Computed values

r2SCAN gives a neutral Mn vacancy defect in galaxite (MnAl2O4) (28-atom supercell) a computed maximum bandgap in the neighbourhood of the Fermi energy of 2.279 eV and a computed E_gap (HOMO-LUMO) of 0.000 eV.
PBE0 gives rhombohedral BiAlO3 (space group R3c) a computed energy band gap of 4.85 eV.
PBE+D3(BJ) gives monoclinic ordered In0.75Ga0.25S (space group Pm, no. 6) a V/N of 24.9 A^3/atom.
PBE+D3(BJ) gives monoclinic InGa5Se4S2 (space group Cm, no. 8) a harmonic mean of the directional hole effective masses of 0.252 m_0.